Calculated properties

Compound & System & Method & Remark & Result \\
\hline
near-interface Al vacancy in Al$_{2}$O$_{3}$/Al$_{0.25}$Ga$_{0.75}$N(0001) & 0.8 Å inside Al$_{0.25}$Ga$_{0.75}$N from its Ga-polar (0001) interface with Al$_{2}$O$_{3}$ (interface 1), bonded to 3 N and 1 O & HSE06 & one site in one model; this method missed its lab check & isotropic N-14 hyperfine coupling of the atom with the most spin (charge state -1) 17.7 MHz \\
V_Ga near the interface of pseudomorphic Al$_{0.25}$Ga$_{0.75}$N on GaN(0001) & 4.2 Å into Al$_{0.25}$Ga$_{0.75}$N off interface 1, where GaN presents its Ga face (0001) to Al$_{0.25}$Ga$_{0.75}$N, 4×N coordination & HSE06 & one site in one model; the defect moves or rebonds away from this site; this method missed its lab check & isotropic N-14 hyperfine coupling of the atom with the most spin (charge state +4) 30.6 MHz \\